Crystal; Space group; Case; Theory; Remark; Griffith work of fracture after relaxation (both fracture surfaces together) [J/m²]
Cu; No. 225; decohesion at a (111) layer of zinc atoms substituting for copper, Γ_Zn = 4.52 nm⁻² (1 per 4 primitive 2D cells), cell charge q = 0, cleaved between atomic planes spaced by 2.06 Å; r²SCAN; not checked against measurements; 2.94
Co; No. 194; decohesion at a (0001) layer of iron atoms substituting for cobalt, Γ_Fe = 4.78 nm⁻² (1 per 4 primitive 2D cells), cell charge q = 0, cleaved between atomic planes spaced by 1.98 Å; r²SCAN on rescaled PBEsol geometries; not checked against measurements; 4.43